r2SCAN run on TiC (Fm-3m), Ag migration by the vacancy mechanism, on C's site, paired with a vacancy of C finished: Ag magnetic moment in the lowest-energy configuration = 0.0 μB, ΔV_rel (ground state) = 16.4 Å^3, minimum Ag-Ti distance in the ground state = 2.42 Å, minimum Ag-C distance in the ground state = 3.04 Å